First-principles data

* LiAuB2C2 (P-3m1): DFT (PBE) volume 11.5 Å^3/atom
* Zr2TiGeO8 (Cm, monoclinic), (100) in-plane biaxial strain of +3%: DFT (PBEsol) volume 13.5 Å^3/atom